{"compound": "Zr3SiC", "space_group": "Pm-3m", "method": "DFT (PBEsol)", "wavenumber of the lowest-lying optical phonon at the Brillouin zone centre (negative if imaginary) [cm⁻¹]": 67.30}